Simulation summary

According to r2SCAN meta-GGA, LaIrGe2Si (space group I4mm) has a calculated band-gap energy of 0.00 eV. At the SOGGA level, Mg3Zn2Sn (space group No. 123) shows a density of states within about 0.2 eV of the Fermi energy of 0.372 states/eV per atom. According to GGA-PBEsol, Sb2Te2O7 (space group C2/m) has an average electron effective mass of 0.69 m₀. According to GGA-PBEsol, Zn4SnSiO8 (space group No. 216) has a ΔE_f of -1.71 eV atom⁻¹. At the GGA-PBEsol level, Ca2Pt3Sb (space group R-3m) shows a ΔE_f of -0.89 eV atom⁻¹. At the HSE06 hybrid DFT level, AgSn (space group No. 38) shows a calculated band-gap energy of 0.00 eV. At the MACE-MPA-0 (machine-learned potential) level, ZrTiPd (space group No. 129) ((001) plane strained biaxially by -0.8%) shows a volume per atom of 18.1 Å³/atom. According to mTASK, HgAlTeBr (space group P3m1) has a calculated smallest valence-to-conduction band gap at the same k-point of 3.864 eV.